Simulation summary

Q: What does r2SCAN give for HoTe3 (space group Cmcm)?
A: The phonon cutoff energy is 20 meV.

Q: What does r2SCAN give for MgPd2Sb (space group Fm-3m)?
A: The phonon cutoff energy is 30 meV.

Task: estimate the r2SCAN result for Al₂GaGe₂RhSc₃ (space group Amm2).
Answer: phonon cutoff energy 46 meV

Q: What does r2SCAN give for Al₃AuY (space group I4mm)?
A: The phonon cutoff energy is 48 meV.

Task: estimate the r2SCAN result for Ru (ruthenium) (space group P6₃/mmc).
Answer: phonon cutoff energy 32 meV

Task: estimate the r2SCAN result for Ag₂Ca₆Rh (space group P6̄2m).
Answer: phonon cutoff energy 29 meV

Q: What does PBEsol on HSE06 bands+SOC give for hole carriers in wurtzite zinc selenide?
A: The phonon cutoff energy is 31 meV.

Q: What does r2SCAN give for LaOs₂Si₂ (space group I4/mmm)?
A: The phonon cutoff energy is 51 meV.

Task: estimate the r2SCAN result for Ge₂LaYZn₂ (space group P6₃/mmc).
Answer: phonon cutoff energy 29 meV

Task: estimate the r2SCAN result for BRuSr (space group P4/nmm).
Answer: phonon cutoff energy 86 meV

Q: What does r2SCAN give for LaRuSi3 (space group I4mm)?
A: The phonon cutoff energy is 49 meV.

Task: estimate the r2SCAN result for PdRuY₂ (space group P4/mmm).
Answer: phonon cutoff energy 27 meV

Q: What does r2SCAN give for AlCuYb (space group P6̄2m)?
A: The phonon cutoff energy is 39 meV.

Q: What does r2SCAN give for 4H-copper?
A: The phonon cutoff energy is 32 meV.

Task: estimate the r2SCAN result for Ba₃GaGe₃ (space group Imm2).
Answer: phonon cutoff energy 28 meV

Q: What does PBEsol on HSE06 bands give for conduction-band electrons in wakefieldite (yttrium orthovanadate)?
A: The phonon cutoff energy is 120 meV.

Q: What does r2SCAN give for Er₂Mg₃Ru (space group P4/mmm)?
A: The phonon cutoff energy is 31 meV.

Task: estimate the r2SCAN result for Ag₂LaZn₃ (space group P6/mmm).
Answer: phonon cutoff energy 26 meV

Task: estimate the r2SCAN result for Ni2GeSi (space group Pmc21).
Answer: phonon cutoff energy 47 meV

Q: What does r2SCAN give for Pt₆TiY (space group P4/mmm)?
A: The phonon cutoff energy is 30 meV.

Task: estimate the r2SCAN result for DyPt4In4 (space group P63/mmc).
Answer: phonon cutoff energy 23 meV

Task: estimate the PBEsol on HSE06 bands result for conduction-band electrons in Al₂InN₃ (space group Cmc2₁).
Answer: phonon cutoff energy 105 meV

Q: What does r2SCAN give for CoNbSi (space group Pnma)?
A: The phonon cutoff energy is 56 meV.

Task: estimate the r2SCAN result for V2WMo2 (space group R-3m).
Answer: phonon cutoff energy 38 meV

Q: What does r2SCAN give for C₂CoEr (space group Amm2)?
A: The phonon cutoff energy is 170 meV.

Q: What does PBEsol+SOC give for SrAu5 (space group P6/mmm)?
A: The phonon cutoff energy is 24 meV.

Task: estimate the r2SCAN result for CuPbSm (space group P6₃mc).
Answer: phonon cutoff energy 20 meV

Q: What does r2SCAN give for cubic AuBiCa?
A: The phonon cutoff energy is 24 meV.

Task: estimate the r2SCAN result for AsCaFRu (space group P4/nmm).
Answer: phonon cutoff energy 40 meV

Task: estimate the r2SCAN result for AlPPt₅ (space group P4/mmm).
Answer: phonon cutoff energy 44 meV

Task: estimate the r2SCAN result for As₂Pd₂Sr (space group I4/mmm).
Answer: phonon cutoff energy 27 meV

Q: What does r2SCAN give for ordered TiGe₀.₅Si₁.₅ (space group C222₁)?
A: The phonon cutoff energy is 52 meV.